crystal	space group	case	method	remark	result
amorphous Ga-Zn-O with Ga:Zn = 1:2	-	O atom (bonded to 2 Ga and 1 Zn at 1.85 to 2.01 Å), defect-free, melt-quenched sample 4	LAK on r2SCAN geometries	such values missed their lab check; a learned potential made the glass	¹⁷O quadrupole coupling C_Q (eQV_zz/h) 3.93 MHz
ordered Hf<sub>0.5</sub>Zr<sub>0.5</sub>O<sub>2</sub>	Pc, no. 7	defect pair of H at an interstitial site and an Al substitutional on Hf, polar orthorhombic phase, Hf and Zr in alternate (001) planes, charge +1, spin 1/2, about C1 symmetry, nucleus: O with 2 Zr at 2.13 to 2.33 Å and 2 Hf at 2.17 to 2.22 Å, 2.75 Å from the atom with the most spin	HSE	a lower, rearranged state exists	p-projected spin magnetization within the atom's PAW sphere 0.019 electrons
Al	Fm-3m, no. 225	Mn-Ti complex formed by replacing two Al atoms with one Mn and one Ti, AFM pair configuration, d = 4.91 Å vs 4.88 Å on the ideal lattice, 2 host neighbors in common, 108-site cell	r²SCAN	-	Mn site moment, m(Mn) 3.24 μB; Ti site moment, m(Ti) 0.20 μB
clean TiN(100) surface	-	Si atom (in SiH3; bonded to 3 H, and to 2 Ti of the surface) of the adsorbed product of the step Si2H6 → SiH3* + SiH3*, adsorbed at an areal density of 0.86/nm²	PBEsol ΔSCF on r2SCAN+rVV10 geometries	not checked against measurements; the product may have lower forms	Si 2p3/2 CLS (reference: Si bonded to 3 H and Si in Si<sub>2</sub>H<sub>6</sub> gas, adsorbate-free surface WF added) -3.78 eV
gaseous Mg(tBu)2	-	name: bis(tert-butyl)magnesium	r2SCAN-D4//ωB97X-D3(BJ)	not checked against measurements	vertical ionisation energy (VIE) 6.80 eV; first adiabatic ionization energy 6.44 eV; EA (adiabatic) 0.61 eV; anion vertical detachment energy 0.93 eV
amorphous InGaZnO<sub>4</sub> capped with amorphous Al<sub>2</sub>O<sub>3</sub>	-	Al atom (bonded to 3 O at 1.70 to 1.78 Å and 1 F at 1.76 Å; bonded to the added F; 2.0 Å into the amorphous Al2O3 from the interface) at an O vacancy with added H and F (charge +2; 0.1 Å into the amorphous Al2O3 from the interface) in a stack	r2SCAN ΔSCF on HSE06 geometries	atoms' shifts narrowly missed their lab check; one small model of the interface; includes a wider rearrangement of the stack; the frozen core made Al's shifts 12% off in test molecules	core-level shift (CLS) of Al 2p from its mean binding energy inside the pristine (defect-free) amorphous Al<sub>2</sub>O<sub>3</sub> 0.81 eV
gaseous disilazane	-	-	binary-encounter-Bethe (BEB) theory on G0W0 levels//ωB97X-D3(BJ)	this method missed its lab check	peak electron-impact total ionization cross section (TICS) 11.2 Å²
cubic Y2O3	Ia-3	Fe on Y's site, charge +1, spin 2, on the Y site with 6 O at a mean 2.28 Å, about Ci symmetry, nucleus: O with 1 Fe at 1.94 Å and 3 Y at 2.37 to 2.43 Å, 1.94 Å from the atom with the most spin, mean of 2 alike	HSE	-	¹⁷O HFC principal value A<sub>ii</sub> (lowest in magnitude) 3.25 MHz; principal component of A(¹⁷O) with the second-largest magnitude -6.89 MHz; largest-magnitude principal value of the ¹⁷O hyperfine tensor -9.35 MHz; core correction A<sub>1c</sub> to the ¹⁷O Fermi-contact hyperfine coupling -0.15 MHz
zircon (ZrSiO<sub>4</sub>)	-	defect pair of a vacancy on the O sublattice and an Al substitutional on Si, charge 0, spin 1/2, about Cs symmetry, nucleus: O with 1 Si at 1.63 Å and 2 Zr at 2.07 to 2.28 Å, 5.51 Å from the atom with the most spin	r2SCAN on HSE06 geometries	in a test radical the isotropic part was over 25% off the all-electron value	isotropic ¹⁷O HFCC -11.9 MHz; axial component of the ¹⁷O hyperfine tensor, (A∥ − A<sub>iso</sub>)/2 -0.96 MHz
LaF<sub>3</sub>(0001)	-	reaction La(SCH3)3* → La vacancy + La(SCH3)3(g) at a top La atom (originally bonded to 9 F), 1.33 nm² supercell	ωB97M-V//r2SCAN+rVV10	not checked against measurements	desorption energy (E<sub>des</sub>) of the etch product 7.27 eV
amorphous Ga-Zn oxide (Ga:Zn = 2:1)	-	Ga atom (bonded to 4 O at 1.81 to 1.86 Å), defect-free, quenched sample 3	r2SCAN with semicore states	such values missed their lab check; a learned potential made the glass	⁷¹Ga quadrupolar coupling constant C_Q -10.6 MHz
pristine GaP(110)	-	etch step *PH2 + *PH → *P + PH3(g) (PH3 forming from PH2 and a neighbouring PH; once the site has reacted with 3 HCl), cell area 1.25 nm²	transition-state theory on RPBE//r2SCAN+rVV10	not checked against measurements; the initial surface may have a lower form	common logarithm of the barrier-crossing rate coefficient in s⁻¹ at 25 °C -12.1; common logarithm of the barrier-crossing rate coefficient in s⁻¹ at 250 °C -0.9; common logarithm of the barrier-crossing rate coefficient in s⁻¹ at 600 °C 5.2
titanium-doped tetragonal-phase Hf<sub>0.25</sub>Zr<sub>0.75</sub>O<sub>2</sub> (P42/nmc), doping level 6.25% of cation sites	-	fully relaxed Zr<sub>23</sub>Hf<sub>7</sub>Ti<sub>2</sub>O<sub>64</sub> supercell, one special quasi-random structure	r2SCAN+rVV10	not checked against measurements; the cell is held, and may deform if free	average high-frequency dielectric constant ε<sub>∞</sub> 5.09
a-InGaZnO (In:Ga:Zn = 3:2:1)	-	O atom (bonded to 1 In and 2 Ga; 3.16 Å from the defect) at an O vacancy (charge +2; the missing O was bonded to 1 In and 2 Ga; nearest metals In at 2.2 Å, Ga at 2.4 Å, Ga at 3.2 Å, In at 3.7 Å and Ga at 3.8 Å)	HSE06 on r2SCAN geometries	such values missed their lab check; a learned potential made the glass	¹⁷O quadrupole coupling C_Q (eQV_zz/h) 3.92 MHz
amorphous InGaZnO4	-	O atom (bonded to 2 In, 1 Ga and 1 Zn; 3.80 Å from the defect) at an O vacancy with one H 2.7 Å away (charge -1; as H on metal; the missing O was bonded to 1 In and 3 Zn; the metals nearest to the vacant site are In at 1.4 Å, Zn at 2.2 Å, Zn at 2.4 Å, Zn at 3.0 Å and In at 3.2 Å)	HSE06 on r2SCAN geometries	such values missed their lab check; a learned potential made the glass; metals trap two of the electrons, and in HSE06 such forms are almost never as stable as charge +1; includes a lasting rearrangement of the glass	¹⁷O quadrupole coupling C_Q (eQV_zz/h) 2.46 MHz
second transition state in the aqueous cleavage of the Si-H bond of Si-H at a corner of a ten-atom cage cut from silicon and capped with H, as on a (111) face (a cluster model of silicon) by NH2O⁻	-	3 further explicit waters, etchant at 1 mol/L, associative path; at this point: Si-H breaks	B3LYP-D4/C-PCM	-	Si-H bond distance (bond to the leaving group) 2.683 angstrom; unsigned wavenumber of the imaginary mode 207 1/cm
Nb	Im-3m, no. 229	V<sub>Nb</sub>-mediated Ta<sub>Nb</sub> diffusion, path: the lowest for long-range travel	RPBE	an unconfirmed saddle; the same calculation in PBEsol missed its lab check	pressure derivative of the migration barrier, dE_m/dP -0.2 Å^3; strain derivative of the migration barrier for biaxial strain in the (110) plane (tensile positive), minimum over orientations -75 meV/%; highest slope of migration energy vs. tensile biaxial strain in the (110) plane among hop orientations 77 meV/%; slope of the hopping barrier versus tensile strain for uniaxial loading along [100] 1 meV/%
wurtzite AlN	-	Sb substitutional on N, charge +2, spin 1, about Cs symmetry, nucleus: Sb with 4 Al at 2.44 to 2.56 Å, part of the defect and with the most spin	HSE	-	¹²¹Sb nuclear quadrupole coupling constant 822 MHz; electric field gradient asymmetry parameter 0.07; net spin within the atom's Voronoi cell 0.879 electrons; s-projected spin magnetization within the atom's PAW sphere 0.017 electrons; p-projected spin magnetization within the atom's PAW sphere 0.663 electrons; d-projected spin magnetization within the atom's PAW sphere 0.006 electrons
[Ba(HO<sub>2</sub>)(H<sub>2</sub>O)<sub>8</sub>]+ in aqueous media	-	capped square antiprismatic, singlet, ligand bound by 1 OH, protonated at coordinated O; ligand, in any protonation state: peroxide	ωB97M-V/SMD//B3LYP-D4 with no outer waters	-	Wiberg bond order from Ba to the ligand's OH 0.04; minimum Ba–water Wiberg bond order 0.03; largest Wiberg index between barium and any aqua ligand 0.04
H-terminated Ge(111) (one H per surface Ge atom)	-	ordered monolayer of the alkyne C12H5F17 (Ge-H* + R-C≡CH → Ge-CH=CHR*, R = 1H,1H,2H,2H-perfluorodecyl), molecules packed at 2.89 per nm², 2 to a cell	r2SCAN+rVV10 on rev-vdW-DF2 geometries	not checked against measurements	average reaction energy per adsorbate (uncoated surface and gas as reference, negative = favourable) -2.83 eV
Pd at the Σ17 (530)[001] symmetric tilt grain boundary in bcc Mo	-	substituting for Mo 2.6 Å from the boundary plane, one solute atom per 0.87 nm²	r²SCAN	this method missed its lab check	energy change on moving the solute from a substitutional site in bulk Mo to the segregation site -0.36 eV
hexagonal 2H-MoS<sub>2</sub> (P63/mmc) with Mo sites 3.12% occupied by V (5.8×10²⁰ dopants/cm³)	-	neutral impurities arranged periodically in the bulk layered host, at the pure host's r2SCAN+rVV10 lattice constants	r2SCAN on r2SCAN+rVV10 geometries	not checked against measurements	SOC-induced change in E<sub>VBM</sub> − E<sub>F</sub> (undoped host, rigid-band approximation, same hole concentration) 0.000 eV
gaseous SiBr4	-	name: silicon tetrabromide	binary-encounter-Bethe (BEB) theory on G0W0 levels//ωB97X-D3(BJ)	this method missed its lab check	peak electron-impact total ionization cross section (TICS) 19.4 Å²
amorphous In-Ga-Zn oxide (In:Ga:Zn = 2:3:1)	-	O atom (bonded to 2 In and 2 Ga at 1.89 to 2.42 Å), defect-free, quenched sample 5	LAK on r2SCAN geometries	such values missed their lab check; a learned potential made the glass	¹⁷O quadrupole coupling C_Q (eQV_zz/h) -3.48 MHz
perovskite-type CaTiO<sub>3</sub> in which bismuth replaces 1 of the calcium atoms and scandium replaces 1 of the titanium atoms in 8 formula units	-	single stress-free SQS cell, P1, axes a<sub>pc</sub> ≤ b<sub>pc</sub> ≤ c<sub>pc</sub>	DFT-LDA	not checked against measurements	unit cell parameter a 3.787 angstrom; unit-cell edge length b 3.799 angstrom; cell parameter along the c axis 3.805 angstrom; V/f.u. 54.73 Å^3
reaction MoOCl<sub>4</sub>* + SiI<sub>3</sub>* → MoOCl<sub>3</sub>* + SiClI<sub>3</sub>* on the Si-terminated Mo<sub>5</sub>Si<sub>3</sub>(110) surface	-	-	harmonic transition-state theory on rev-vdW-DF2	this method missed its lab check on barriers; a much lower path may exist; the path's real top is probably higher; only an estimate, as no saddle converged	log₁₀(k<sub>1</sub>/s⁻¹), forward step, per site with θ = 1 for each adsorbed reactant, T = 200 °C -15.8; log₁₀(k<sub>1</sub>/s⁻¹), forward step, per site with θ = 1 for each adsorbed reactant, T = 300 °C -10.6; log₁₀(k<sub>1</sub>/s⁻¹), forward step, per site with θ = 1 for each adsorbed reactant, T = 400 °C -6.9
gaseous GeH3(OH)	-	name: hydroxygermane	binary-encounter-Bethe (BEB) theory on G0W0 levels//ωB97X-D3(BJ)	not checked against measurements	electron ionization (EI) cross-section peak energy 74 eV
monoclinic HfO2	P21/c	Nb on Hf's site next to interstitial H, net spin 1 μB at charge +1 and 0 μB at charge 0, in a metastable form at charge +1	r²SCAN	a lower electronic state was found; one vibration describes it poorly; such values missed their lab check	Huang–Rhys factor in charge state +1, starting from the geometry of charge state 0 28; effective harmonic phonon energy of the q = +1 potential energy curve in the +1/0 configuration coordinate diagram 84 meV; Huang–Rhys factor in charge state 0, starting from the geometry of charge state +1 33; effective harmonic phonon energy of the q = 0 potential energy curve in the +1/0 configuration coordinate diagram 73 meV
reaction Pt(MeCp)(CH3)3(g) → Pt(s) + 5 C(s) + 4 CH4(g)	-	-	RPBE//rev-vdW-DF2	this method missed its lab check, putting depositions too far uphill	E<sub>elec</sub>(products) − E<sub>elec</sub>(reactants) -4.33 eV; free energy change of the reaction at 200 °C, 1 bar of each gas -6.00 eV; free energy change of the reaction at 300 °C, 1 bar of each gas -6.31 eV; free energy change of the reaction at 400 °C, 1 bar of each gas -6.61 eV
layered hexagonal (held flat) AlN with Zn on 8.33% of the cation sites and Ti on 8.33% of the cation sites	-	clamped to the wurtzite phase's (0001) plane at +1% biaxial strain, one quasi-random Al40Zn4Ti4N48 cell	r²SCAN	not checked against measurements	energy relative to the wurtzite film 293.2 meV per formula unit
clean wz-ZnO(10-10) surface	-	ordered monolayer of the phosphonic acid C11H25O4P (R-PO(OH)2 → RPO3H* + H*, R = 11-hydroxyundecyl, H* on a surface anion), molecules packed at 2.98 per nm², 1 to a cell	rev-vdW-DF2	-	N<sub>gauche</sub> in the tails 0 per cell; average number of bonds to the surface 2 per molecule; average O–Zn bond length (molecule–surface) 1.97 angstrom
perovskite-type BaZrO<sub>3</sub> in which niobium replaces 1 of the zirconium atoms and nitrogen replaces 1 of the oxygen atoms in 8 formula units	-	0 K clamped monodomain response, lowest-energy atomic arrangement found, zero-stress geometry in P4, axes a<sub>pc</sub> ≤ b<sub>pc</sub> ≤ c<sub>pc</sub>	r2SCAN+rVV10 with PBEsol's Born charges and ε∞	this method missed its lab check	directionally averaged static relative permittivity ε<sub>r</sub> 54.1; total (electronic + ionic) dielectric constant along a 58.3; b-axis static dielectric constant 58.3; ε<sub>c</sub>(0) 45.6